First-principles data

With PET-OMat-S (machine-learned potential), we obtain for the (100) facet of Co2Ni (space group I4/mmm, tetragonal) (thickness t = 4.9 Å) a specific surface energy of 2.5 J/m^2.
Calculations on the (111) surface of YbPb3 (space group Pm-3m) (8.3 Å film) with HISS+SOC (remark: doubtful: it includes the strain energy of another functional's geometry) yield a specific surface energy of 0.4 J/m^2.
With DFT (PBEsol), we obtain for the (101) facet of ZrPd5Zn4 (space group P4/mmm, tetragonal) (thickness t = 11.8 Å) a specific surface energy of 1.8 J/m^2.
With r2SCAN meta-GGA, we obtain for the (11-20) facet of InGa2N2As (space group P3m1, trigonal) (thickness t = 5.3 Å) a specific surface energy of 0.8 J/m^2.
With HSE06 hybrid DFT, we obtain for the (010) facet of Ba3WO6 (space group C2/m, monoclinic) (thickness t = 12.1 Å) a specific surface energy of 0.6 J/m^2.
With DFT-LDA, we obtain for the (11-20) facet of ordered Mg0.25Cd0.25Zn0.5Te (space group P3m1, trigonal) (thickness t = 8.8 Å) (remark: doubtful: it includes the strain energy of another functional's geometry) a specific surface energy of 0.4 J/m^2.
With vdW-DF3-opt2, we obtain for the (001) facet of SrCa2Te3 (space group Immm, orthorhombic) (thickness t = 13.6 Å) a specific surface energy of 0.8 J/m^2.
With DFT (PBEsol), we obtain for the (100) surface of FePtCu (space group Imm2) (6.7 Å film) a specific surface energy of 2.3 J/m^2.
With r²SCAN+SOC, we obtain for the (110) facet of Pd8Au2Te (space group C2/m, monoclinic) (thickness t = 7.8 Å) (remark: doubtful: it includes the strain energy of another functional's geometry) a specific surface energy of 1.5 J/m^2.
Calculations on the (11-20) facet of Mo3Ru5 (space group P-6m2, hexagonal) (thickness t = 6.8 Å) with BEEF-vdW (remark: doubtful: it includes the strain energy of another functional's geometry) yield a specific surface energy of 2.8 J/m^2.
With r²SCAN+SOC, we obtain for the (110) facet of W4Rh5Zn (space group P4/mmm, tetragonal) (thickness t = 7.8 Å) (remark: doubtful: it includes the strain energy of another functional's geometry) a specific surface energy of 3.1 J/m^2.
With DFT (PBEsol), we obtain for the (100) facet of LaPt2ZnSi (space group P4/nmm, tetragonal) (thickness t = 6.3 Å) a specific surface energy of 1.3 J/m^2.
Calculations on the (110) facet of Cs2KCrBr6 (space group Fm-3m, cubic) (thickness t = 7.9 Å) with SevenNet-0 (machine-learned potential) yield a specific surface energy of 0.1 J/m^2.
Calculations on the (100) facet of CdZn2O3 (space group I-4m2, tetragonal) (thickness t = 6.6 Å) with HSE06 hybrid DFT yield a specific surface energy of 0.9 J/m^2.
Calculations on the (001) facet of TiCoGa2 (space group Cmcm, orthorhombic) (thickness t = 9.2 Å) with DFT (PBEsol) yield a specific surface energy of 2.0 J/m^2.
With r2SCAN meta-GGA, we obtain for the (101) surface of Mg2Pt (space group I4/mcm) (10.5 Å film) a specific surface energy of 1.2 J/m^2.
With r2SCAN meta-GGA, we obtain for the (10-10) facet of CoO (space group P63mc, hexagonal) (thickness t = 11.7 Å) (remark: not the ground state; doubtful: it includes the strain energy of another functional's geometry) a specific surface energy of -0.4 J/m^2.
With PET-OMAD-S (machine-learned potential), we obtain for the (001) surface of Zn2ZrGe2 (space group Cmcm) (9.5 Å film) a specific surface energy of 1.4 J/m^2.
Calculations on the (11-20) facet of PdNi2Si4 (space group R-3m, rhombohedral) (thickness t = 9.1 Å) with SevenNet-l3i5 (machine-learned potential) yield a specific surface energy of 1.2 J/m^2.
Calculations on the (11-20) facet of Ba2Ga3Si (space group P-6m2, hexagonal) (thickness t = 4.3 Å) with GAM (remark: doubtful: it includes the strain energy of another functional's geometry) yield a specific surface energy of 0.5 J/m^2.
Calculations on the (001) facet of MgGeN2 (space group P21/c, monoclinic) (thickness t = 8.3 Å) with DFT (PBEsol) yield a specific surface energy of 1.9 J/m^2.
Calculations on the (11-20) facet of Cu3Al4 (space group R3m, rhombohedral) (thickness t = 5.5 Å) with r2SCAN meta-GGA (remark: doubtful: the cells may differ in a second way, such as a distortion that only some of them made, so their differences needn't come from the stated change) yield a specific surface energy of 1.2 J/m^2.
Calculations on the (010) facet of monoclinic La2CoMnO6 (thickness t = 8.1 Å) with DFT (PBEsol) yield a specific surface energy of 1.2 J/m^2.
Calculations on the (010) facet of ScCoP (space group Pnma, orthorhombic) (thickness t = 9.3 Å) with MACE-MPA-0 (machine-learned potential) yield a specific surface energy of 2.1 J/m^2.